Simulation summary

| formula | space group | case | method | remark | result |
|---|---|---|---|---|---|
| Al3Sc (scandium trialuminide) | Pm-3m | unsupported (110) film with a thickness of 1.3 nm, made, 9 atomic layers thick, Al-terminated top and bottom, top side covered with 4.2 ordered H adatoms per nm², current in the [001] direction at 300 K | RPBE on rescaled r2SCAN geometries | not checked against measurements | Sharvin conductance per unit width 9.45 G₀/nm; Sharvin conductance per unit area 0.557 ×10¹⁵ S/m²; (G_bal/A)/(G_bal/A)_bulk 0.969; σ/σ_bulk in the constant relaxation time approximation with τ = τ_bulk 0.669; ballistic conductance relative to the clean film along the same crystal direction 0.915 |
| Os (osmium) | P6_3/mmc | unsupported (11-20) film with a thickness of 3.01 nm, made, 22-atomic-layer film with current flowing along [0001] at 300 K | r2SCAN meta-GGA | not checked against measurements; magnetic here, unlike the bulk, perhaps spuriously; functionals differ widely on its moments | width-normalised ballistic conductance for a chemical potential shift of -0.2 eV 40.8 G₀/nm; width-normalised ballistic conductance for a chemical potential shift of -0.1 eV 37.3 G₀/nm; width-normalised ballistic conductance for a chemical potential shift of +0.1 eV 36.8 G₀/nm; width-normalised ballistic conductance for a chemical potential shift of +0.2 eV 36.3 G₀/nm |
| Pt2Si (diplatinum silicide) | I4/mmm | unsupported (112) film with a thickness of 1.22 nm, made, 6-atomic-layer film with current flowing along [1-10] at 300 K | PBEsol on rescaled r2SCAN geometries | not checked against measurements | Sharvin conductance per unit width 6.63 G₀/nm; Sharvin conductance per unit area 0.422 ×10¹⁵ S/m²; (G_bal/A)/(G_bal/A)_bulk 0.779; σ/σ_bulk in the constant relaxation time approximation with τ = τ_bulk 0.468 |
| AlSc | Pm-3m | unsupported (110) film with a thickness of 1.91 nm, made, 8-atomic-layer film with current flowing along [1-10] at 300 K | r2SCAN meta-GGA | not checked against measurements | width-normalised ballistic conductance for a chemical potential shift of -0.2 eV 8.80 G₀/nm; width-normalised ballistic conductance for a chemical potential shift of -0.1 eV 9.29 G₀/nm; width-normalised ballistic conductance for a chemical potential shift of +0.1 eV 9.33 G₀/nm; width-normalised ballistic conductance for a chemical potential shift of +0.2 eV 10.1 G₀/nm |